Calculated properties

Formula; Symmetry; Case; Method; Remark; Result
HfZrO4 (hafnium zirconate); #7; N interstitial, net magnetization 0 μB (q = +5), 1 μB (q = +4), metastable geometry for q = +4; DD-r2SCAN; "one charge is never the lowest (negative U); an unsure charge correction; a lower structure may be missing"; "(4+/5+) charge transition level above the VBM 1.16 eV; (4+/5+) charge transition level below the CBM 5.17 eV"
monoclinic ZrO2; P21/c; Ga on Zr's site next to Ta on Zr's site, in its lowest form at each charge; DD-r2SCAN; "its two charges lie on unlike sites or axes; not checked against measurements"; "(−/0) charge transition level above the VBM 5.23 eV; linear pressure coefficient of ε(0/-1) − E_VBM 22 meV/GPa; linear pressure coefficient of E_CBM − ε(0/-1) -20 meV/GPa"
zircon-type hafnium(IV) silicate; -; Co interstitial; r2SCAN with HSE06 band edges; "a lower state may be missing; less sure for a partly filled d or f shell; the host's gap may be too narrow"; "(+/2+) charge transition level above the VBM 2.84 eV; (+/2+) charge transition level below the CBM 4.41 eV; (0/+) charge transition level above the VBM 5.22 eV; (0/+) charge transition level below the CBM 2.02 eV; (−/0) charge transition level above the VBM 5.52 eV; (−/0) charge transition level below the CBM 1.73 eV"
GaN (gallium mononitride); -; complex of a Li-on-Ga substitution and a Mg-on-Ga substitution, M_tot = 2 μ_B at q = +1, M_tot = 1 μ_B at q = 0; HISS; "the same atoms are lower as another defect; this method missed its lab check"; "(0/+) charge transition level above the VBM 0.92 eV; (0/+) charge transition level below the CBM 3.14 eV"
diamond (carbon); -; complex of substitutional Al and substitutional Be, ground-state structure at each charge state q; DD-r2SCAN; -; "(−/0) charge transition level above the VBM 1.40 eV; linear pressure coefficient of ε(0/-1) − E_VBM 3 meV/GPa; linear pressure coefficient of E_CBM − ε(0/-1) 3 meV/GPa"
GaAs (gallium monoarsenide); -; Os-on-Ga substitution, M_tot = 0 μ_B at q = +1, M_tot = 1 μ_B at q = 0; r²SCAN; this method missed its lab check; "(0/+) charge transition level above the VBM 0.60 eV; (0/+) charge transition level below the CBM 0.36 eV"
rhombohedral lanthanum aluminum oxide; #167; Ti-on-Al substitution; DD-RSH-CAM; "less sure for a partly filled d or f shell; r2SCAN misplaces the host's 4f levels; the host's gap may be too wide; this method missed its lab check"; "(0/+) charge transition level above the VBM 4.55 eV; (0/+) charge transition level below the CBM 1.87 eV; (−/0) charge transition level above the VBM 6.22 eV; (−/0) charge transition level below the CBM 0.20 eV"
diamond cubic Si; Fd-3m; B on Si's site next to Pt on Si's site, in its lowest form at each charge; HSE; -; "(−/0) charge transition level above the VBM 0.72 eV; linear pressure coefficient of ε(0/-1) − E_VBM -9 meV/GPa; linear pressure coefficient of E_CBM − ε(0/-1) -9 meV/GPa"
InP (indium monophosphide); -; complex of a Se-on-P substitution and the H interstitial, ground-state structure at each charge state q; r²SCAN; the pair may not be bound; "(0/2+) charge transition level above the VBM 0.55 eV; linear pressure coefficient of ε(+2/0) − E_VBM -43 meV/GPa; linear pressure coefficient of E_CBM − ε(+2/0) 128 meV/GPa"
InGaZnO4 (indium gallium zinc oxide); #10; complex of a Li-on-Zn substitution and a N-on-O substitution, cation-ordered structure, O site coordinated by 2 Ga + 2 Zn (mean distance 2.03 Å), total magnetic moment 1 μB for q = -1 and 0 μB for q = -2; HSE; the pair isn't bound at some charges; "(2−/−) charge transition level above the VBM 2.89 eV; (2−/−) charge transition level below the CBM 0.13 eV"
bixbyite indium sesquioxide; #206; Ir-on-In substitution, In site surrounded by 6 O atoms averaging 2.18 Å away, m_tot(q = +3) = 3 μB, m_tot(q = +2) = 2 μB; DD-r2SCAN; the host itself traps this carrier about as well; "(2+/3+) charge transition level above the VBM 0.70 eV; (2+/3+) charge transition level below the CBM 2.82 eV"
4H-carborundum; -; complex of a C-on-Si antisite and a F-on-C substitution, Si_h–C_k site pair, total magnetization 0 μ_B (q = +1) and 1 μ_B (q = 0); HSE; may be a broken-symmetry spin state; "(0/+) charge transition level above the VBM 1.97 eV; (0/+) charge transition level below the CBM 1.17 eV"